DFT results

formula & method & remark & upper limit of log10 k∞ (k∞ in s⁻¹) at 200 °C & upper limit of log10 k∞ (k∞ in s⁻¹) at 300 °C & upper limit of log10 k∞ (k∞ in s⁻¹) at 400 °C \\
\hline
gas-phase reaction InH(NMe2)2 → In(NMe2)2 + H & a collision-limit estimate on ωB97M(2)//PBE0-D3(BJ) & not checked against measurements & -16.2 & -10.5 & -6.5 \\
gas-phase reaction TaF4(NEt2) → TaF4 + NEt2 & a collision-limit estimate on ωB97M-V//PBE0-D3(BJ) & not checked against measurements & -19.0 & -12.2 & -7.5 \\